Computed values

With GGA-PBEsol, we obtain for the (100) surface of Fe3PtNi3 (space group I4mm) (5.1 Å film) (remark: doubtful: the cells may differ in a second way, such as a distortion that only some of them made, so their differences needn't come from the stated change) a total magnetic moment per atom of 1.57 μB per atom.
Calculations on D019 MoCo₃ (space group P6₃/mmc) with WC yield a total magnetic moment per atom of 0.19 μB per atom.
With HISS, we obtain for the Ba₃IrO₆(010) surface (space group C2/m) (12.0 Å thick) (remark: not the ground state) a total magnetic moment per atom of 0.30 μB per atom.
With GGA-PBEsol, we obtain for LaYMo2O8 (space group I-4m2) a total magnetic moment per atom of 0.16 μB per atom.
Calculations on the CoPt₃(112̄0) surface (space group R3̄m) (4.1 Å thick) with r2SCAN meta-GGA yield a total magnetic moment per atom of 1.00 μB per atom.
Calculations on FeAl (space group Imma) with GGA-PBEsol yield a total magnetic moment per atom of 0.82 μB per atom.
Calculations on VOF (space group P4₁2₁2) with GGA-PBEsol yield a total magnetic moment per atom of 0.67 μB per atom.
With HSE06 hybrid DFT, we obtain for the MnRhCoZn(110) surface (space group F4̄3m) (8.2 Å thick) a total magnetic moment per atom of 1.54 μB per atom.
With r2SCAN meta-GGA, we obtain for the ZrTi₄Co(110) surface (space group P4/mmm) (6.3 Å thick) a total magnetic moment per atom of 0.32 μB per atom.
Calculations on the InNiF₆(101̄0) surface (space group R3̄) (7.3 Å thick) with GGA-PBEsol yield a total magnetic moment per atom of 0.22 μB per atom.
With GGA-PBEsol, we obtain for Y₂FeC₂ (space group C2/m) a total magnetic moment per atom of 0.12 μB per atom.
With HSE06 hybrid DFT, we obtain for Ba₆Ru₂N₆O (space group R3̄) (remark: doubtful: the cells may be in different spin or electronic states, so their differences needn't come from the stated change) a total magnetic moment per atom of 0.27 μB per atom.
With MS1, we obtain for NaNdSe2 (space group R-3m) a total magnetic moment per atom of 0.75 μB per atom.
Calculations on CrBO₄ (space group I4̄) with r2SCAN meta-GGA yield a total magnetic moment per atom of 0.17 μB per atom.
With r2SCAN meta-GGA, we obtain for hexagonal USi₂ a total magnetic moment per atom of 0.74 μB per atom.
With GGA-PBEsol, we obtain for the HfTa₂Mn₃(110) surface (space group P4/mmm) (8.6 Å thick) a total magnetic moment per atom of 0.40 μB per atom.
Calculations on a thin (110)-oriented layer of Fe₂Ge (thickness ~11 Å, Mn replacing the outermost Fe atoms) with GGA-PBEsol yield a total magnetic moment per atom of 1.30 μB per atom.
Calculations on a thin (101̄0)-oriented layer of Mg₂Eu (thickness ~11 Å, Sr replacing the outermost Eu atoms) with HSE06 hybrid DFT yield a total magnetic moment per atom of 1.31 μB per atom.
With HSE06 hybrid DFT, we obtain for the (11-20) surface of Co3Ni (space group R-3m) (4.9 Å film) a total magnetic moment per atom of 1.68 μB per atom.
Calculations on TiCrAl6 (space group P4/mmm) with GGA-PBEsol yield a total magnetic moment per atom of 0.21 μB per atom.
With DFT-LDA, we obtain for Mn₂Ga₂Sn (space group P3̄m1) a total magnetic moment per atom of 0.82 μB per atom.
Calculations on TiCr₂S₆ (space group C2/m) with HSE06 hybrid DFT yield a total magnetic moment per atom of 0.51 μB per atom.
Calculations on Y₂Co₂In (space group C2/c) with r2SCAN meta-GGA yield a total magnetic moment per atom of 0.27 μB per atom.
With r2SCAN meta-GGA, we obtain for the Co₂NiCu(112̄0) surface (space group P3m1) (3.7 Å thick) a total magnetic moment per atom of 1.20 μB per atom.